{"compound": "AcAlRuO6", "space_group": "P-31c, No. 163", "method": "r2SCAN", "largest spin moment within a sphere [μB]": 1.01}
{"compound": "V8Ga3", "space_group": "C2/m", "method": "r2SCAN", "largest spin moment within a sphere [μB]": 1.15}
{"compound": "Sr2WMoO6", "space_group": "P2_1/c, No. 14", "method": "r²SCAN+U", "largest spin moment within a sphere [μB]": 1.62, "mean spin splitting in the top 1 eV of filled states [eV]": 0.008, "mean spin splitting in the bottom 1 eV of empty states [eV]": 0.011, "best other order less best altermagnet [meV per magnetic atom]": 17}
{"compound": "SrLaCuAlO5", "space_group": "Pbcm, No. 57", "method": "r²SCAN+U", "largest spin moment within a sphere [μB]": 0.59, "best other order less best altermagnet [meV per magnetic atom]": -65}
{"compound": "Tl3MgNi2F9", "space_group": "P-3m1", "method": "r²SCAN+U", "largest spin moment within a sphere [μB]": 1.76}
{"compound": "SrGd2F8", "space_group": "C2/m, No. 12", "method": "r2SCAN", "largest spin moment within a sphere [μB]": 6.87}
{"compound": "MnPt2Ag", "space_group": "P4/mmm, No. 123", "method": "r2SCAN", "largest spin moment within a sphere [μB]": 3.96}
{"compound": "FeClF", "space_group": "P4_2/mmc, No. 131", "method": "r²SCAN+U", "largest spin moment within a sphere [μB]": 3.34, "best other order less best altermagnet [meV per magnetic atom]": -19}
{"compound": "Fe2ZnAl3", "space_group": "P4/mmm", "method": "r2SCAN", "largest spin moment within a sphere [μB]": 1.34}
{"compound": "layered perovskite Rb2NiF4", "method": "r²SCAN+U", "largest spin moment within a sphere [μB]": 1.74}
{"compound": "Sc4Co2RuSn", "space_group": "R-3m, No. 166", "method": "r2SCAN", "largest spin moment within a sphere [μB]": 1.61}
{"compound": "CoC2O4·4H2O", "space_group": "P-1, No. 2", "method": "r²SCAN+U+rVV10", "largest spin moment within a sphere [μB]": 2.62}
{"compound": "BiAlCrO6", "space_group": "P4_2nm, No. 102", "method": "r2SCAN", "largest spin moment within a sphere [μB]": 1.67, "best other order less best altermagnet [meV per magnetic atom]": -4.6}
{"compound": "MoCr3N", "space_group": "Pm-3m, No. 221", "method": "r2SCAN", "largest spin moment within a sphere [μB]": 1.47}
{"compound": "Sc2CrC2", "space_group": "C2/m, No. 12", "method": "r2SCAN", "largest spin moment within a sphere [μB]": 1.07}
{"compound": "Mn3NbO8", "space_group": "Cc, No. 9", "method": "r²SCAN+U", "largest spin moment within a sphere [μB]": 3.29, "best other order less best altermagnet [meV per magnetic atom]": -5.1}
{"compound": "CeAc2NiO6", "space_group": "C2/m, No. 12", "method": "r²SCAN+U", "largest spin moment within a sphere [μB]": 1.69}
{"compound": "Zr3Fe", "space_group": "C2/m, No. 12", "method": "r2SCAN", "largest spin moment within a sphere [μB]": 1.71}
{"compound": "Ca2Cu3O5", "space_group": "Cmmm, No. 65", "method": "r2SCAN", "largest spin moment within a sphere [μB]": 0.51}
{"compound": "CuTiF6", "space_group": "P-1, No. 2", "method": "r²SCAN+U", "largest spin moment within a sphere [μB]": 0.84}
{"compound": "Cu2TcI6", "space_group": "R-3, No. 148", "method": "r²SCAN+rVV10", "largest spin moment within a sphere [μB]": 2.18}
{"compound": "V4CrFe", "space_group": "C2/m, No. 12", "method": "r2SCAN", "largest spin moment within a sphere [μB]": 1.57}
{"compound": "V3Sb2S6", "space_group": "P63/mcm", "method": "r2SCAN", "largest spin moment within a sphere [μB]": 0.82}
{"compound": "ZnCo3(P2O7)2", "space_group": "P2_1/c, No. 14", "method": "r²SCAN+U", "largest spin moment within a sphere [μB]": 2.62, "mean spin splitting in the top 1 eV of filled states [eV]": 0.013, "mean spin splitting in the bottom 1 eV of empty states [eV]": 0.007, "best other order less best altermagnet [meV per magnetic atom]": 0.6}
{"compound": "LaMn5Si3", "space_group": "Cmcm, No. 63", "method": "r2SCAN", "largest spin moment within a sphere [μB]": 3.31, "best other order less best altermagnet [meV per magnetic atom]": -6.6}
{"compound": "YMn2Pd8", "space_group": "C2/m, No. 12", "method": "r2SCAN", "largest spin moment within a sphere [μB]": 4.16}
{"compound": "Li6Fe2O7", "space_group": "P-1, No. 2", "method": "r²SCAN+U", "largest spin moment within a sphere [μB]": 3.17}
{"compound": "U2O3Cl4", "space_group": "C2/m, No. 12", "method": "r²SCAN+rVV10", "largest spin moment within a sphere [μB]": 0.90}
{"compound": "CaNiOs2O8", "space_group": "Cmmm", "method": "r²SCAN+U", "largest spin moment within a sphere [μB]": 1.68}
{"compound": "MnRh2Al8", "space_group": "Immm, No. 71", "method": "r2SCAN", "largest spin moment within a sphere [μB]": 2.56}
{"compound": "KMnAcCl6", "space_group": "P-31c, No. 163", "method": "r²SCAN+U+rVV10", "largest spin moment within a sphere [μB]": 4.51}
{"compound": "K3La3USe8", "space_group": "R-3m", "method": "r²SCAN+rVV10", "largest spin moment within a sphere [μB]": 2.00}